Simulation summary

crystal; space group; case; method; remark; surface energy per unit area [J/m2]
(112)-oriented BaSn2S5 surface; Pccn, orthorhombic; -; r²SCAN; -; 0.4
AlSbI6; P21/m; (011) surface; r²SCAN+rVV10; perhaps lowered by a distortion; 0.0
(111)-oriented Hf3Si surface; P4_2/n, tetragonal; -; r²SCAN+rVV10; -; 2.4
Hf2Ni2Pd; P4/mbm; (111) surface, no spin; r²SCAN; -; 2.1
(041)-oriented NbNi2Ir surface; Cmcm, orthorhombic; treated as non-magnetic; r²SCAN; -; 2.7
Cu2MgGeTe4; I-42m; (110) surface; r²SCAN+rVV10; may be polar; 0.6
(31-1)-oriented YMoN2 surface; C2/m, monoclinic; -; r²SCAN; -; 1.1
(001)-oriented FeIn17Mo3O36 surface; P1, triclinic; -; r²SCAN; -; 0.7